MACE-MPA-0 (machine-learned potential) predicts that GaCo7 (No. 139) has a mean atomic volume of 11.3 Å³ per atom.
vdW-DF2 predicts that Cu5AgP (No. 123) (biaxially strained by +1.2% in the (100) plane) has a DOS within ~0.2 eV of E_F of 0.361 states/eV per atom, an elastic strain energy of 1.023 meV atom⁻¹ and an avg. in-plane stress (+ = tension) of 0.946 GPa.
r2SCAN0 gives HfGeO4 (I41/a) a calculated E_gap of 7.37 eV.
HSE06+D3(BJ) predicts that GaSb3S2Se2Te2 (No. 8) has a calculated smallest direct gap of 0.819 eV.
mBEEF gives NdAuIn3 (I4mm) a DOS within ~0.2 eV of E_F of 0.757 states/eV per atom, a spin polarisation of the electronic states near the Fermi level of 61.65 % and a largest on-site spin moment of 3.254 Bohr magnetons.
DFT (PBEsol) predicts that Ni3CoGe2 (No. 156) (with the lattice vectors of PtNi3Ge2) has a calculated E_gap of 0.00 eV.
r2SCAN-L gives Al2Pd (No. 225) (biaxially strained by -1% in the (110) plane) a DOS within ~0.2 eV of E_F of 0.389 states/eV per atom, an average band velocity magnitude at E_F of 10.45 10⁵ m/s, an elastic strain energy of 1.462 meV atom⁻¹ and an avg. in-plane stress (+ = tension) of -1.456 GPa.
DFT (PBEsol) gives BaSr2MgTe4 (P-1) an E_f of -1.45 eV/atom.
HSE06 hybrid DFT predicts that Ni2Ca2O5 (No. 123) (biaxially strained by +3.6% in the (110) plane) has a mean atomic volume of 11.5 Å³ per atom.
r2SCAN meta-GGA predicts that BaCaScTiO6 (F-43m) (on the lattice of BaSrScTiO6) has a DOS within ~0.2 eV of E_F of 0.579 states/eV per atom.
r2SCAN meta-GGA gives WTa3As4 (No. 9) a mean atomic volume of 17.5 Å³ per atom.
B3LYP predicts that InAl2GaAs2Bi2 (No. 8) has a calculated smallest direct gap of 0.398 eV.
HSE12s gives Ir3Pd3Ta2Mg4 (No. 123) a DOS within ~0.4 eV of E_F of 0.454 states/eV per atom.
HSE06 hybrid DFT gives Sc3Y2Ga2N7 (R3m) a calculated smallest direct gap of 2.095 eV.
SG4 gives GaTaO2 (No. 166) a DOS within ~0.2 eV of E_F of 0.310 states/eV per atom and an average band velocity magnitude at E_F of 6.952 10⁵ m/s.
DFT (PBEsol) gives GaZnCo2Pt2Hf2 (No. 115) (+2.25% [110] uniaxial strain, lateral dimensions fixed) (remark: doubtful) an elastic strain energy of 3.446 meV atom⁻¹.
r2SCAN+rVV10 gives WTaSi3C5 (No. 156) a DOS within ~0.2 eV of E_F of 0.213 states/eV per atom.
r2SCAN meta-GGA predicts that double perovskite WCa3O6 (biaxially strained by +0.5% in the (100) plane) (remark: doubtful) has a hole effective mass m_h* harmonically averaged over directions of 4.097 m₀.
r2SCAN meta-GGA predicts that Pt2Zr2TiHfSi6 (No. 8) has a DOS within ~0.4 eV of E_F of 0.487 states/eV per atom.
SCAN predicts that IrBa (No. 62) has a DOS within ~0.2 eV of E_F of 0.424 states/eV per atom.
HSE06 hybrid DFT gives Zn2SeO (No. 115) a mean atomic volume of 16.6 Å³ per atom.
PET-OMAD-S (machine-learned potential) gives MoTa3N2 (No. 164) (ordered P-3m1 structure with 12% unlike-atom pairs) a mean atomic volume of 12.8 Å³ per atom.
DFT (PBEsol) predicts that In6PSb5 (No. 47) has a unit-cell parameter a of 3.543 Å, a b-axis length of 7.671 Å, a lattice parameter c of 11.03 Å, a ρ of 7.362 g/cc and a mean nearest-neighbour (NN) spacing of 3.108 Å.
rVV10 gives C3Cl3N3 (No. 15) (pressurized to 8 GPa) a hole effective mass m_h* harmonically averaged over directions of 1.227 m₀.